Calculated properties

| Formula | Space group | Case | Functional | Remark | Kinematic threshold energy Eth of incident H ions for any lasting lattice damage [eV] | Kinematic threshold energy Eth of incident He ions for any lasting lattice damage [eV] | Kinematic threshold energy Eth of incident B ions for any lasting lattice damage [eV] | Kinematic threshold energy Eth of incident F ions for any lasting lattice damage [eV] | Kinematic threshold energy Eth of incident Ar ions for any lasting lattice damage [eV] | Kinematic threshold energy Eth of incident As ions for any lasting lattice damage [eV] |
|---|---|---|---|---|---|---|---|---|---|---|
| aluminum oxide (Al2O3) | - | O recoil, corundum structure, bonded to 4 Al, 190-atom cell at 0 K, kicked about 3° off the line of one of its bonds, towards that neighbour, 3° from pointing at a bonded neighbour, 120° from the c axis, on a line that passes 0.1 Å from the Al atom 1.9 Å ahead | r2SCAN molecular dynamics | this method missed its lab check in oxides; from the kinematics of one head-on collision with a free atom | 184 | 64.0 | 42.6 | 41.3 | 50.2 | 70.7 |
| Si | No. 227 | Si recoil, bonded to 4 Si, 144-atom cell at 0 K, kicked about 3° off [-2-1-1], 59° from pointing at a bonded neighbour, on a line that passes 0.8 Å from the Si atom 4.4 Å ahead | r2SCAN molecular dynamics | not checked against measurements; may be too low, as the damage wasn't relaxed; from the kinematics of one head-on collision with a free atom | 85.2 | 26.1 | 14.2 | 11.8 | 11.8 | 14.4 |